{"compound": "a shorted capacitor of wurtzite Al0.67Sc0.33N (0001) between Pt(111) electrodes", "system": "8 cation planes thick, ordered alloy with zigzag chains of the rarer cation, fcc Pt strained to fit the film, single domain, with 1/3 F added for each outermost cation at its top interface, polarized away from the top interface", "method": "r²SCAN+rVV10", "remark": "not checked against measurements; an interface reacted; includes any change in the interface's reconstruction", "energy change from the stoichiometric interface (relative to F2 at 0 K, uncorrected) [eV per F added]": -2.45}
{"compound": "wurtzite Al0.67Sc0.33N(0001) film sandwiched between Ti-terminated TiN(111) electrodes under short-circuit conditions", "system": "8 cation planes thick, ordered alloy with zigzag chains of the rarer cation, rock-salt TiN strained to fit the film, single domain, with 1/3 F added for each outermost cation at its top interface, polarized toward the top interface", "method": "r²SCAN+rVV10", "remark": "not checked against measurements; the electrode is strained by up to 5.6%; includes any change in the interface's reconstruction", "energy change from the stoichiometric interface (relative to F2 at 0 K, uncorrected) [eV per F added]": -4.58}